Calculated properties

Formula & Case & Theory & Remark & Result \\
\hline
amorphous TiSi2O6 & one Cl2 molecule & transition-state theory on PBE0-D3(BJ) on r2SCAN+rVV10 geometries & not checked against measurements; a learned potential made the glass; may hold only below about 10^3 Pa; for the intact gas, which may also react with the glass; uncertain by an order of magnitude or more; a real film may be far more permeable; in some cells counted from a lower form of the glass, or a lower path may be missing & lg P at 25 °C (permeability P in mol/(m·s·Pa), dilute permeant, median over 5 cells) -49.3 \\
CuAu-type InGaAs2 & copper replacing gallium (Cu(Ga)), overall spin moment 1 μB when the defect charge is -1, 0 μB when it is -2 & DD-r2SCAN & such values missed their lab check & full width at half maximum of the emission band at 0 K for hole capture at charge -2 0.08 eV \\